First-principles data

| Compound | Case | Functional | Remark | Electronic energy of formation of the first intermediate (adduct) from the isolated reactants [kJ/mol] | Eel(TS2) − Eel(separated reactants) for Ge-F bond formation and H transfer [kJ/mol] | ΔE_elec of INT2 (adduct) vs. separated reactants [kJ/mol] | E_elec(TS3, Ge–O cleavage) − ΣE_elec(isolated reactants) [kJ/mol] | Electronic energy of the adduct (third intermediate) referenced to the infinitely separated reactants [kJ/mol] |
|---|---|---|---|---|---|---|---|---|
| the aqueous cleavage of the Ge-O bond of Ge(OH)F2-OGe(OH)3 (a cluster model of GeO2) by HF2⁻ | 3 further explicit waters, etchant at 1 mol/L, associative path | ωB97M-V/SMD//B3LYP-D4 | this method missed its lab check | -91.1 | -82.1 | -116.5 | -96.1 | -117.6 |